H4MgZnO4 [C2/m], +1.5% uniaxial strain along [010], other dimensions held / LDA / energy relative to the unstrained cell 0.959 meV/atom / uniaxial stress, positive in tension 2.743 GPa
Hg<sub>3</sub>Bi<sub>2</sub>S<sub>2</sub>Cl<sub>8</sub> [C2/m], ε<sub>biax</sub> = -2% in the (001) plane / r2SCAN+D3(BJ) / energy relative to the unstrained cell 3.888 meV/atom / mean in-plane stress, positive in tension -1.101 GPa
HfNbSe4, sheet, -0.5% uniaxial strain in its plane, at right angles to a shortest lattice vector / PET-MAD-S 1.6 (machine-learned potential) / energy relative to the unstrained cell 0.199 meV/atom / uniaxial stress, positive in tension -0.322 N/m
TiMoS<sub>4</sub> [P-6m2], ε<sub>biax</sub> = -1.5% in the (0001) plane / GFN1-xTB (tight binding) (remark: doubtful: it relaxed to a cell whose proportions differ from the given one's by over 8%) / energy relative to the unstrained cell 4.297 meV/atom / mean in-plane stress, positive in tension -2.896 GPa
BN [P63/mmc], +2% biaxial strain in the (0001) plane / r2SCAN+rVV10 / energy relative to the unstrained cell 23.83 meV/atom / mean in-plane stress, positive in tension 20.39 GPa
fluorite-type cobalt disilicide, ε<sub>biax</sub> = +0.8% in the (110) plane / PET-MAD-S 1.6 (machine-learned potential) / energy relative to the unstrained cell 1.138 meV/atom / mean in-plane stress, positive in tension 1.870 GPa
Hf<sub>2</sub>Ge [I4/mcm], ε<sub>biax</sub> = +1% in the (001) plane / PBE (remark: doubtful) / energy relative to the unstrained cell 3.209 meV/atom
Cd<sub>7</sub>Sn [P4/mmm], [001], [100] shear strain component = +3% / PBEsol (remark: doubtful) / energy relative to the unstrained cell -0.656 meV/atom
BiSbSe<sub>3</sub>, free-standing 2D crystal, -1% in-plane biaxial strain / PET-MAD-S 1.6 (machine-learned potential) / energy relative to the unstrained cell 1.384 meV/atom / mean in-plane stress, positive in tension -0.772 N/m
NiHgAl4 [R-3m], -3% biaxial strain in the (0001) plane / MACE-MPA-0 (machine-learned potential) / energy relative to the unstrained cell 15.00 meV/atom / mean in-plane stress, positive in tension -4.521 GPa
Mn<sub>2</sub>FePd<sub>3</sub> [Cmmm], [100], [001] shear strain component = +3.6% / SevenNet-0 (machine-learned potential) (remark: doubtful: it relaxed to a cell whose proportions differ from the given one's by over 8%) / energy relative to the unstrained cell 5.537 meV/atom / shear stress 3.794 GPa
CaFeF<sub>4</sub> [I4/mcm], +2.4% (001) biaxial strain, out-of-plane dimension fixed / MACE-MPA-0 (machine-learned potential) / energy relative to the unstrained cell 6.257 meV/atom / mean in-plane stress, positive in tension 2.992 GPa
tungsten digermanide [I4/mmm], [100], [001] shear strain component = +1.5% / PET-MAD-S 1.6 (machine-learned potential) / energy relative to the unstrained cell 1.458 meV/atom / shear stress 2.065 GPa
ordered Ba<sub>0.5</sub>Sr<sub>0.5</sub>TiO<sub>3</sub> [Pm], ε<sub>biax</sub> = -1.2% in the (001) plane / CHGNet 0.3.0 (machine-learned potential) / energy relative to the unstrained cell 1.671 meV/atom / mean in-plane stress, positive in tension -1.653 GPa
SnGe<sub>5</sub>Se<sub>2</sub>Te<sub>4</sub> [Cm], uniaxial [001] strain of +2%, laterally clamped / LDA / energy relative to the unstrained cell 3.625 meV/atom / uniaxial stress, positive in tension 2.150 GPa
H₂HgSnO₄ [Pmc2₁], +2% (001) biaxial strain, out-of-plane dimension fixed / r2SCAN / energy relative to the unstrained cell 5.258 meV/atom / mean in-plane stress, positive in tension 4.114 GPa
Ge<sub>2</sub>HfN<sub>4</sub> [Cc], ε<sub>biax</sub> = +1.5% in the (100) plane / PBEsol / energy relative to the unstrained cell 6.040 meV/atom / mean in-plane stress, positive in tension 5.441 GPa
CdHgZr2S6 [R32], +0.8% biaxial strain in the (0001) plane / PBEsol / energy relative to the unstrained cell 1.228 meV/atom / mean in-plane stress, positive in tension 1.161 GPa
Ga<sub>6</sub>AlP<sub>7</sub> [R3m], uniaxial [11-20] strain of +3%, laterally clamped / PET-OMat-S+D3(BJ) (machine-learned potential) / energy relative to the unstrained cell 8.617 meV/atom / uniaxial stress, positive in tension 4.412 GPa
Cu<sub>2</sub>CdSn [P-6m2], +2.4% (11-20) biaxial strain, out-of-plane dimension fixed / PBE (remark: doubtful) / energy relative to the unstrained cell 9.398 meV/atom
ordered Ge<sub>0.25</sub>Si<sub>0.75</sub> [P-4m2], ε<sub>biax</sub> = +2% in the (100) plane / Tersoff (force field) / energy relative to the unstrained cell 9.635 meV/atom / mean in-plane stress, positive in tension 3.632 GPa
Fe2Pt3Ni3 [P-4m2], -1% biaxial strain in the (001) plane / EAM (force field) / energy relative to the unstrained cell 1.112 meV/atom / mean in-plane stress, positive in tension -1.504 GPa
FeCo<sub>3</sub> [Pmm2], ε<sub>biax</sub> = +1% in the (001) plane / EAM (force field) / energy relative to the unstrained cell 1.621 meV/atom / mean in-plane stress, positive in tension 2.317 GPa
Ga<sub>5</sub>AlN<sub>6</sub> [Cm], ε<sub>biax</sub> = +0.8% in the (001) plane / PBEsol / energy relative to the unstrained cell 1.505 meV/atom / mean in-plane stress, positive in tension 2.788 GPa